formula  space group  case  theory  remark  result
tetragonal RbCaH₂F  P4/mmm  Mg dopant on a Ca site, 1 out of 6  DFT-HSE06  -  calculated largest Eg near the Fermi energy 4.077 eV; calculated energy gap between occupied and unoccupied states 4.077 eV
trigonal HfPt₂S₃Se₃  P3m1  neutral Se vacancy (site 1 of 3), relative to the pure elements, supercell of 36 atoms  rev-vdW-DF2  doubtful: it includes the strain energy of another functional's geometry  E_f 1.93 eV
rhombohedral nickel carbide  -  O dopant on a C site, 1 out of 8  r2SCAN+rVV10  -  mean density of states in a window of roughly ±0.4 eV centred on EF 0.612 states/eV per atom
orthorhombic Fe₇Co  Fmmm  -  DFT-r2SCAN  doubtful: it relaxed to a cell whose proportions differ from the given one's by over 8%; without LO-TO splitting  top zone-centre optical mode 317 cm⁻¹
trigonal AlGeO₃ (101̄0) surface  P3̄1m  12.6 Å thick  vdW-DF  -  calculated minimum direct energy gap 3.140 eV
La₃Ir  -  (100) film, ~11 Å thick, outermost La replaced by Y  DFT-PBEsol  -  mean nearest-neighbor separation 2.782 angstrom; thickness d from the bottommost to the topmost atom 9.732 angstrom; distance from a substituted site to the nearest host atom in the film 2.629 angstrom
monoclinic BaLa₈Ir₄ (1 1 0) surface  C2/m  12.3 Å thick  DFT-HSE06  -  calculated VBM–CBM gap 0.00 eV
tetragonal Au₉CuIn₂  P4/mmm  Pt dopant on an Au site (site 3 of 4), 1 out of 18  DFT-r2SCAN  -  cell length a 4.094 angstrom; length of lattice vector c 12.53 angstrom; ⟨d⟩ from the doped site to its 12 NNs 2.932 angstrom; change in cell volume per atom -0.781 %